Calculated properties

| compound | symmetry | theory | remark | highest phonon wavenumber at q = 0 (without LO–TO splitting) [cm⁻¹] |
|---|---|---|---|---|
| TiNi2 | Fd-3m | EAM (force field) | without LO-TO splitting | 404 |
| SrBiBS4 | C2/m | DFT (r2SCAN) | without LO-TO splitting | 903 |